First-principles data

Q: What does DFT-r2SCAN give for Rb3NbSe3Te (space group No. 36) (Cm site ordering, fraction of unlike pairs = 40%)?
A: The volume is 38.4 Å³/atom.

Q: What does DFT-r2SCAN give for Fe2CoNiGe8 (space group Immm) (-0.8% biaxial strain in the (010) plane)?
A: The net magnetic moment is 0.12 μB/atom.

Q: What does r2SCAN+D3(BJ) give for Sr2N (space group R-3m) (on the lattice of Ca2N)?
A: The mean distance to the nearest neighbour is 2.480 Å and the mean distance from the Sr site to its 3 nearest neighbours is 2.480 Å.

Q: What does DFT-r2SCAN give for Ti2Ni4ZnAl (space group No. 164) (-3.6% uniaxial deformation along [1-100])?
A: The mean transverse strain is 1.254 %.

Task: estimate the DFT-PBEsol result for Ag4In3Sn3 (space group P2/c).
Answer: volume 23.1 Å³/atom

Task: estimate the PET-OMat-S (machine-learned potential) result for VAu3 (space group No. 221).
Answer: bulk modulus 121 GPa

Task: estimate the DFT-PBEsol result for NbNiSi3 (space group Cmmm) (+1.6% uniaxial strain along [001]).
Answer: theoretical band gap 0.00 eV

Task: estimate the DFT-PBEsol result for La2RhCuGe4 (space group No. 38).
Answer: lattice constant a 4.305 Å, lattice constant b 4.320 Å, lattice constant c 17.08 Å, density 7.682 g/cm³ and mean distance to the nearest neighbour 2.610 Å

Q: What does PET-OMat-S (machine-learned potential) give for Cr3Ru4Zn (space group No. 166)?
A: The volume is 13.3 Å³/atom.

Q: What does DFT-PBEsol give for Sc2InGaO6 (space group No. 146) (+0.75% uniaxial deformation along [11-20])?
A: The theoretical band gap is 3.21 eV.

Task: estimate the r2SCAN+SOC result for BaRh3Sn2 (space group P6/mmm).
Answer: volume 21.1 Å³/atom

Q: What does DFT-PBEsol give for UPtGe (space group No. 189)?
A: The net magnetic moment is 0.78 μB/atom.

Q: What does PET-OMat-S+D3(BJ) (machine-learned potential) give for Rb2SeCl4Br2 (space group I4/mmm)?
A: The formation energy is -1.38 eV/atom.

Q: What does DFT-PBEsol give for Au2CuIn (space group No. 123)?
A: The density of states within about 0.2 eV of the Fermi level is 0.296 states/eV per atom, the mean Fermi velocity is 11.24 10⁵ m/s and the energy relative to the Pmmn structure is 30.74 meV/atom.

Q: What does DFT-r2SCAN give for MgNi2TaO6 (space group R3)?
A: The theoretical band gap is 0.00 eV.

Task: estimate the r2SCAN+rVV10 result for MgHf2Ni4Al (space group No. 164) (biaxial ε_∥ = +1%, (10-10) plane).
Answer: density of states within about 0.2 eV of the Fermi level 0.591 states/eV per atom

Task: estimate the PET-OMAD-S (machine-learned potential) result for V3Te (space group No. 121).
Answer: elastic constant C44 47.76 GPa, Poisson's ratio (Hill average) 0.355, longitudinal speed of sound in a polycrystal 5.520 km/s, transverse speed of sound in a polycrystal 2.620 km/s and elastic Debye temperature 353.5 K

Task: estimate the TM result for Ge2HgS2Te (space group No. 164) (under 1.5 GPa).
Answer: volume 21.1 Å³/atom

Task: estimate the DFT-HSE06 result for ScAl2CNO (space group No. 166).
Answer: theoretical smallest direct gap 1.933 eV

Q: What does MACE-MPA-0 (machine-learned potential) give for Hf8Ru3Zn (space group P4/mmm)?
A: The formation energy is -0.41 eV/atom.

Q: What does SevenNet-l3i5 (machine-learned potential) give for Ag2ZnGeS2Se2 (space group No. 42)?
A: The bulk modulus is 50 GPa.

Q: What does DFT-PBEsol give for Hf3In2 (space group No. 166) (under 0.5 GPa)?
A: The volume is 21.0 Å³/atom.

Q: What does DFT (LDA) give for Pd4In3Sn3 (space group No. 156) (remark: doubtful)?
A: The density of states within about 0.2 eV of the Fermi level is 0.362 states/eV per atom.

Task: estimate the DFT-r2SCAN result for NbMoCr2N2 (space group P4mm).
Answer: formation energy -0.54 eV/atom